Simulation summary

At the r2SCAN+rVV10 level, LaLuBiO2 [Imma] shows a ratio of the largest to the intermediate principal plasma frequency of 1.1.
According to r2SCAN+rVV10, K₂NbMo₅S₆ [Pm] has a ratio of the largest to the intermediate principal plasma frequency of 11.0.
At the r2SCAN+rVV10 level, RbK₂PtGe₄ [Pmmn] shows a ratio of the largest to the intermediate principal plasma frequency of 4.2.
According to r2SCAN+rVV10, LiCa2NiN2 [Pmmm] has a ratio of the largest to the intermediate principal plasma frequency of 6.5.
At the r2SCAN+rVV10 level, CsTa3Te3 [Immm] shows a ratio of the largest to the intermediate principal plasma frequency of 1.1.
At the r2SCAN+rVV10 level, Sr₃GeN [Pnma] shows a ratio of the largest to the intermediate principal plasma frequency of 8.4.
At the r2SCAN+rVV10 level, Ca3SnN [Pnma] shows a ratio of the largest to the intermediate principal plasma frequency of 17.2.
According to GGA-PBEsol, Ba2Ge3Te [P21/m] has a ratio of the largest to the intermediate principal plasma frequency of 8.8.